PBEsol run on ScZn2Si (space group P4/mmm, no. 123) finished: bulk elastic modulus = 99 GPa
MACE-MPA-0 (machine-learned potential) run on La2OCl (space group R-3m, no. 166) finished: bulk elastic modulus = 73 GPa
optB88-vdW run on AgAsN2 (space group I-42d, no. 122) finished: bulk elastic modulus = 119 GPa
PBEsol run on Mg4Mn4Si3Ge (space group I4mm, no. 107) (remark: not the ground state) finished: bulk elastic modulus = 99 GPa